First-principles data

[MACE-MPA-0 (machine-learned potential)] LaCoNiAs₂ (I-4m2), -3% uniaxial strain along [001] (remark: without LO-TO splitting): top zone-centre optical mode = 231 cm-1